DFT results

As measured, In2O3 (R-3c) has an optical gap of 3.7 eV (corundum (α)). With r2SCAN+rVV10, we obtain for corundum-type In2O3 in R-3c a calculated band gap of 1.81 eV.
Experimentally, B2Ca3O6 (R-3c) has a density of 3.1 g/cm³ (takedaite, measured specific gravity). With r2SCAN0, we obtain for B$_2$Ca$_3$O$_6$ in R-3c a calculated least direct gap of 7.95 eV, a density of 3.16 g/cm³ and an energy above competing phases of -56 meV/atom.
Calculations on HfTi4N6 in Cmcm with DFT (r2SCAN) yield a net magnetic moment of 0.00 μB per atom.
With r2SCAN+rVV10, we obtain for CaCs$_2$I$_4$ in I4/mmm a net magnetic moment of 0.00 μB per atom.